The reaction HfCl4 → HfCl3* + Cl* (opening one of the surface's Si-O bonds) on SiO2(101) (α-cristobalite, 4.9 surface Cl/nm²) (lateral cell area 1.63 nm², under 10 Pa of gas) was studied in transition-state theory on rev-vdW-DF2//r2SCAN+rVV10 (remark: this method missed its lab check on sticking probabilities; the product can fall back, so it assumes a further step that takes 1 s), where its log10(net TOF / s⁻¹) at 150 °C, without competing reactions equals -33.4, its log10(net TOF / s⁻¹) at 250 °C, without competing reactions equals -29.5, its log10(net TOF / s⁻¹) at 350 °C, without competing reactions equals -26.8 and its log10(net TOF / s⁻¹) at 450 °C, without competing reactions equals -24.9.